Within DFT (r2SCAN), one He atom captured by the Si monovacancy in WSi₂ (space group I4/mmm) (9 Si and 5 W around the helium atom) is found to have a shortest He-Si distance of 2.44 Å, a shortest He-W distance of 2.68 Å and a distance of He from the nearest ideal Si site (a vacated one) of 0.05 Å.

Within DFT (r2SCAN), the helium interstitial (Heᵢ) in CoSi (space group P2₁3) (another low-energy site, He with 3 Si and 4 Co neighbors, 1.66 Å from the nearest ideal Si lattice position) is found to have a shortest He-Si distance of 1.88 Å and a shortest He-Co distance of 2.09 Å.